Calculated properties

With r2SCAN meta-GGA, we obtain for Ag₂Ga₂S₃Se in C2, #5 a lowest optical phonon at the zone centre (negative if imaginary) of 26.22 cm⁻¹. With DFT (PBEsol), we obtain for lanthanum cadmium oxide (La₂CdO₂) in I4/mmm, #139 a lowest optical phonon at the zone centre (negative if imaginary) of 64.82 cm⁻¹.